At the PBEsol ΔSCF on r2SCAN+rVV10 geometries level, a surface Hf atom (bonded to 7 O, and to F of the adsorbate; 4.5 Å below the adsorbate-free surface's top heavy atom) beside reacted ClF3 (split into ClF2 (on Hf) and F (on Hf)) on amorphous HfO2 surface at a coverage of 6.7 F atoms per nm² (coverage 0.84 × 10¹⁴ cm⁻²) (remark: its lab check passed, but had no case like this; one small patch, and a learned potential made the glass; the surface is metastable, as it has a lower form; its calibration, in a metal, may not carry over; other products may be lower; less sure for a transition metal in a compound) shows a Hf 4f7/2 core ionization energy (relative to the vacuum level of the surface with no adsorbate, calibrated using one experimental peak) of 21.65 eV.